Computed values

Within rev-vdW-DF2, Sn2Ge3Se5 (C2/m) (+2% biaxial strain in the (001) plane, other dimensions held) is found to have a strain energy per atom of 7.875 meV per atom and a half-trace of the in-plane stress tensor (compression negative) of 2.366 GPa.
MgLa2TiO6 (P21/c) (+0.75% shear strain between [010] and [100]) was studied in LDA, where its strain energy per atom equals 0.186 meV per atom and its stress in shear equals 0.671 GPa.
GeSi$_3$O$_8$ (No. 12) ((100) plane strained biaxially by +0.5%) was studied in PBEsol, where its a equals 8.447 Å, its lattice constant b equals 5.501 Å, its c equals 4.277 Å, its density equals 4.761 g/cc, its ⟨d$_{NN}$⟩ equals 1.785 Å and its d$_{min}$(Ge–first shell) equals 1.866 Å.
Within PBEsol, RhCo$_{11}$ (No. 25) ((100) plane strained biaxially by +1.5%) is found to have a longest Rh–neighbour distance in the first coordination sphere of 2.550 Å and an ε$_⊥$ (normal to the (100) plane) of -1.131 %.
In5NAs4 (R3m) was studied in MACE-MPA-0 (machine-learned potential) (remark: without LO-TO splitting), where its ω$_{max}$(Γ) equals 508 cm-1.
Within PBEsol+D3(BJ), zinc-blende SnC (-1.6% uniaxial strain parallel to [110]) is found to have a volume of 15 Å3/atom.
Within PET-OMat-S (machine-learned potential), Fe$_3$Ni$_5$Pt$_8$ (No. 38) is found to have a frequency of the lowest Γ-point optical mode (negative values denote imaginary frequencies) of 56.67 cm-1.
Within PBE, Mg$_2$SSe (No. 160) is found to have a calculated minimum direct band gap of 2.748 eV.